Crystal  System  Theory  Remark  Result
an O vacancy holding one H in amorphous InGaZnO4 (cooled at 3 K/ps)  Fermi level at the conduction band minimum, against ½O2 and ½H2  HSE06 (relaxed in HSE06)  a learned potential made the glass; not checked against measurements; some of its traps are shallow in r2SCAN, and may ionise in a larger cell  standard deviation of the defect formation energy across sites (q = -1) 0.48 eV
O-site vacancy in 3:1 In:Ga amorphous oxide (cation atomic ratio)  Fermi energy at EC, chemical potential set by ½O2  DD-PBE0  a learned potential made the glass; not checked against measurements; some of its traps are shallow in r2SCAN, and may ionise in a larger cell  standard deviation of the defect formation energy across sites (q = 0) 0.41 eV
Cl interstitial in 10:1:1 (In:Ga:Zn) amorphous In-Ga-Zn oxide  Fermi energy at EC, chemical potential set by ½Cl2  r2SCAN  a learned potential made the glass; not checked against measurements  standard deviation of the defect formation energy across sites (q = -1) 0.57 eV
O-site vacancy in 1:2 In:Ga amorphous oxide (cation atomic ratio)  Fermi energy at EC, chemical potential set by ½O2  r2SCAN  a learned potential made the glass; not checked against measurements  standard deviation of the defect formation energy across sites (q = +2) 0.79 eV
amorphous indium gallium oxide (In:Ga = 1:1 in atomic ratio) with interstitial fluorine  Fermi energy at EC, chemical potential set by ½F2  DD-PBE0  a learned potential made the glass; not checked against measurements  standard deviation of the defect formation energy across sites (q = -1) 0.16 eV
O vacancy with two H inside, in amorphous InGaZnO (cation ratio In:Ga:Zn = 1:1:2)  n-type limit (EF at the CBM), references ½O2 and ½H2  r2SCAN  a learned potential made the glass; not checked against measurements  standard deviation of the defect formation energy across sites (q = +2) 0.21 eV; standard deviation of the defect formation energy across sites (q = 0) 0.26 eV
Cl at an interstitial site in a-In2O3  Fermi energy at EC, chemical potential set by ½Cl2  HSE06 (relaxed in HSE06)  a learned potential made the glass; not checked against measurements  standard deviation of the defect formation energy across sites (q = -1) 0.45 eV
an O vacancy in amorphous In-Zn oxide (In:Zn = 5:1)  Fermi level at the conduction band minimum, against ½O2  HISS  a learned potential made the glass; not checked against measurements  standard deviation of the defect formation energy across sites (q = +2) 0.73 eV